Computed values

Pb3Mo/Al2O3 interface
functional: r2SCAN
remark: a learned potential made the glass; this method failed a lab check: effective work function on HfO₂
effective work function: 4.061 eV